Calculated properties

## SnBiSbS4, two-dimensional structure
DFT-LDA results
remark: doubtful
EA: 5.4 eV

## zinc-blende ZnSe, +3.6% biaxial strain parallel to (001)
rev-vdW-DF2 results
calculated smallest valence-to-conduction band gap at the same k-point: 0.896 eV
experiment: unstrained ZnSe (F-43m): band gap = 2.7 eV (bulk)

## Ag6NBr3 (space group Fm-3m, no. 225)
PBE+D4 results
E_form: 0.2 eV/atom

## MnIn2O4 (space group Fd-3m), +0.75% biaxial strain in the (001) plane
DFT (PBE) results
magnetic moment per atom: 0.0 Bohr magnetons per atom